crystal	symmetry	functional	result
Tb₃Mn₂Co₇	R-3m, no. 166	DFT (r2SCAN)	shear modulus 34 GPa; Young's modulus 94 GPa
Al₂Ge₂O₇	C2/c, no. 15	DFT (PBEsol)	density 4.07 g/cm³; energy above competing phases 48 meV/atom